Pt7Sb (Fm-3m) by DFT-r2SCAN → 5d-projected electron count per Pt site in the occupied bands 9.0, mean energy of the filled platinum 5d states measured from the Fermi level -3.38 eV, 5s-projected electron count per Sb site in the occupied bands 1.7, mean energy of the filled antimony 5s states measured from the Fermi level -10.33 eV, 5p-projected electron count per Sb site in the occupied bands 2.9, mean energy of the filled antimony 5p states measured from the Fermi level -6.25 eV